Computed values

A self-trapped hole in Sr3Ge2B6O16 (space group P-1) was studied in DFT (r2SCAN), where its energy gain upon self-trapping equals 1.06 eV, its E<sub>t</sub> − E<sub>v</sub> equals 2.47 eV and its structural distortion energy ΔE<sub>dist</sub> equals 1.41 eV.
Within DFT (r2SCAN), a self-trapped electron in alpha-CaSiN<sub>2</sub> is found to have an energy gain upon self-trapping of 0.20 eV, a trap level below the conduction band edge of 0.96 eV and a structural distortion energy ΔE<sub>dist</sub> of 0.76 eV.
Within DFT (r2SCAN), a self-trapped electron in LSO (Lu<sub>2</sub>SiO<sub>5</sub>) (remark: no self-trapped carrier was found) is found to have an energy gain upon self-trapping of 0.00 eV.
A self-trapped hole in Ca3In2As4 (space group Pnnm) was studied in r²SCAN+rVV10 (remark: no self-trapped carrier was found), where its energy gain upon self-trapping equals 0.00 eV.
Within DFT (r2SCAN), a self-trapped electron in K2ZrGe2O7 (space group C2/c) is found to have an energy gain upon self-trapping of 0.70 eV, a trap level below the conduction band edge of 2.96 eV, a structural distortion energy ΔE<sub>dist</sub> of 2.26 eV and a hopping barrier of 0.70 eV.
A self-trapped electron in α-BaSn(PO<sub>4</sub>)<sub>2</sub> was studied in DFT (r2SCAN), where its energy gain upon self-trapping equals 1.06 eV, its trap level below the conduction band edge equals 2.92 eV, its structural distortion energy ΔE<sub>dist</sub> equals 1.86 eV and its hopping barrier equals 0.73 eV.
Within DFT (r2SCAN), a self-trapped hole in CaIn<sub>2</sub>P<sub>2</sub> (space group No. 194) (remark: no self-trapped carrier was found) is found to have an energy gain upon self-trapping of 0.00 eV.
Within r²SCAN+rVV10, a self-trapped electron in Sr<sub>2</sub>GeSe<sub>4</sub> (space group No. 40) is found to have an energy gain upon self-trapping of 0.05 eV, a trap level below the conduction band edge of 0.72 eV, a structural distortion energy ΔE<sub>dist</sub> of 0.67 eV and a hopping barrier of 0.05 eV.
Within DFT (r2SCAN), a self-trapped hole in Mg<sub>4</sub>TiN<sub>4</sub> (space group No. 2) is found to have an energy gain upon self-trapping of 0.30 eV, an E<sub>t</sub> − E<sub>v</sub> of 0.89 eV and a structural distortion energy ΔE<sub>dist</sub> of 0.59 eV.
A self-trapped electron in Rb<sub>2</sub>NaAl<sub>6</sub>F<sub>21</sub> (space group No. 5) was studied in DFT (r2SCAN) (remark: By its imaginary polar vibration the perfect crystal would distort at 0 K, and these numbers are for the undistorted form), where its energy gain upon self-trapping equals 0.13 eV, its trap level below the conduction band edge equals 5.06 eV and its structural distortion energy ΔE<sub>dist</sub> equals 4.93 eV.
A self-trapped hole in M-HoTaO<sub>4</sub> was studied in DFT (r2SCAN), where its energy gain upon self-trapping equals 0.45 eV, its E<sub>t</sub> − E<sub>v</sub> equals 1.50 eV, its structural distortion energy ΔE<sub>dist</sub> equals 1.05 eV and its hopping barrier equals 0.18 eV.
Within DFT (r2SCAN), a self-trapped hole in rock-salt AlN (remark: no self-trapped carrier was found) is found to have an energy gain upon self-trapping of 0.00 eV.
Within DFT (r2SCAN), a self-trapped electron in Mg3HgS4 (space group Pmn21) (remark: no self-trapped carrier was found) is found to have an energy gain upon self-trapping of 0.00 eV.
Within r²SCAN+rVV10, a self-trapped electron in MoS<sub>2</sub> (space group No. 194) (remark: The perfect crystal gains by a distortion that a defect or a carrier set off in another calculation, so it is probably unstable at 0 K, and these numbers are for the undistorted form; no self-trapped carrier was found) is found to have an energy gain upon self-trapping of 0.00 eV.
A self-trapped hole in GaAl<sub>2</sub>Sb<sub>3</sub> (space group No. 9) was studied in r²SCAN+rVV10 (remark: no self-trapped carrier was found), where its energy gain upon self-trapping equals 0.00 eV.
Within r²SCAN+rVV10, a self-trapped electron in wurtzite CdTe (space group P63mc) (remark: no self-trapped carrier was found) is found to have an energy gain upon self-trapping of 0.00 eV.
A self-trapped electron in C20H10F2N2O2 (space group P-1) was studied in r²SCAN+rVV10 (remark: the carrier may be free), where its energy gain upon self-trapping equals 0.15 eV, its trap level below the conduction band edge equals 0.39 eV and its structural distortion energy ΔE<sub>dist</sub> equals 0.24 eV.
Within r²SCAN+rVV10, a self-trapped electron in Cu<sub>2</sub>BeSiTe<sub>4</sub> (space group No. 121) (remark: no self-trapped carrier was found) is found to have an energy gain upon self-trapping of 0.00 eV.
A self-trapped hole in MgZn<sub>3</sub>Se<sub>4</sub> (space group No. 215) was studied in DFT (r2SCAN) (remark: no self-trapped carrier was found), where its energy gain upon self-trapping equals 0.00 eV.
Within DFT (r2SCAN), a self-trapped hole in SrCuScS<sub>3</sub> (space group No. 63) (remark: no self-trapped carrier was found) is found to have an energy gain upon self-trapping of 0.00 eV.
A self-trapped electron in α-NaFeO2-type SrHfN<sub>2</sub> (space group No. 166) was studied in DFT (r2SCAN) (remark: no self-trapped carrier was found), where its energy gain upon self-trapping equals 0.00 eV.
A self-trapped electron in BaAu<sub>2</sub>SnS<sub>4</sub> (space group No. 20) was studied in r²SCAN+rVV10 (remark: no self-trapped carrier was found), where its energy gain upon self-trapping equals 0.00 eV.
Hole self-trapping in Sr₂CoTaO₆ (space group Fm3̄m, #225) was studied in DFT (r2SCAN), where its energy gain upon self-trapping equals 0.30 eV, its E<sub>t</sub> − E<sub>v</sub> equals 0.70 eV and its structural distortion energy ΔE<sub>dist</sub> equals 0.40 eV.
Within DFT (r2SCAN), a self-trapped electron in Sr<sub>3</sub>Ga<sub>3</sub>SbSi<sub>2</sub>O<sub>14</sub> (space group No. 150) is found to have an energy gain upon self-trapping of 0.32 eV, a trap level below the conduction band edge of 1.92 eV, a structural distortion energy ΔE<sub>dist</sub> of 1.60 eV and a hopping barrier of 0.32 eV.